r²SCAN gives BeCN$_2$ [Pmc2$_1$, no. 26] a net magnetization of 0.0 μB per atom.